Computed values

Formula & Functional & Remark & Result \\
\hline
interface of Al0.4375Ga0.5625N with Al0.875Ga0.125N, (10−10) orientation, at the in-plane lattice constant of Al0.25Ga0.75N & HSE06 with spin–orbit coupling & this method failed a lab check: barrier for holes & valence band offset ΔE_v (positive if lower in Al0.875Ga0.125N) 0.323 eV \\
interface of Mg0.3125Zn0.6875O with ZnO, (0001) orientation, at the in-plane lattice constant of Mg0.3125Zn0.6875O & HSE06 with spin–orbit coupling & this method failed a lab check: barrier for holes & valence band offset ΔE_v (positive if lower in ZnO) -0.221 eV \\
interface of BaTi0.5Ge0.5O3 with La0.5Bi0.5Ga0.25Sc0.75O3, (001) orientation, at the in-plane lattice constant of BaTi0.5Ge0.5O3 & a dielectric-dependent hybrid with spin–orbit coupling & - & valence band offset ΔE_v (positive if lower in La0.5Bi0.5Ga0.25Sc0.75O3) -0.846 eV; calculated bandgap of BaTi0.5Ge0.5O3 4.28 eV; calculated bandgap of La0.5Bi0.5Ga0.25Sc0.75O3 3.78 eV \\
interface of β-Al1.5Ga0.5O3 with β-Al0.5Ga1.5O3, (001) orientation, at the in-plane lattice constant of β-Al1.5Ga0.5O3 & a dielectric-dependent hybrid with spin–orbit coupling & this method failed a lab check: barrier for holes & valence band offset ΔE_v (positive if lower in β-Al0.5Ga1.5O3) -0.252 eV \\